Computed values

amorphous form of Ga2O3, O atom (bonded to 3 Ga; 3.69 Å from the defect) at interstitial H (charge +1; as a hydroxyl; nearest metals Ga at 2.4 Å, Ga at 2.4 Å, Ga at 2.7 Å, Ga at 2.7 Å and Ga at 2.7 Å) by r2SCAN (remark: not checked against measurements; a learned potential made the glass; without the cell's charged background, about 0.2 eV higher per unit of positive charge; with the core hole its sign may differ) → initial-state ΔBE(O 1s) vs. the O mean in the defect-free film 0.36 eV, initial-state O 1s core-level binding energy shift relative to the same atom in the defect-free structure 0.24 eV
interstitial O in a stack of amorphous SiO2 between Mo(110) electrodes with 1.8 more O per nm², 7.6 Å from the electrode's outer plane at interface 1, in the amorphous SiO2, 8.9×10¹³ per cm² by HSE06 (remark: one site in one model; the defect moves or rebonds away from this site; includes another atom's leaving its site) → defect charge state q at the Fermi level of the electrode -2 e, number of electrons the electrode gains from the defect, from Bader analysis -0.95, shortest bond distance from the O atom, to a neighboring Si 1.57 angstrom, charge state of the O atom by Bader charge partitioning -1.68 e